CsNO3 (2 1 0) surface (Pnma, #62) by r²SCAN+rVV10 => γ_surf 0.29 J/m²